Computed values

HSE06 on r2SCAN geometries gives an O atom (bonded to 1 In, 1 Ga and 1 Zn; 2.90 Å from the defect) at an O vacancy holding one H (charge +1; as H on metal; the missing O was bonded to 2 In, 1 Ga and 1 Zn; nearest metals Ga at 1.7 Å, Zn at 2.0 Å, In at 2.6 Å, In at 2.9 Å and Ga at 3.2 Å) in amorphous InGaZnO4 of low density (5.53 g/cm³) (remark: such values missed their lab check; a learned potential made the glass) a ¹⁷O quadrupole coupling C_Q (eQV_zz/h) of 5.93 MHz.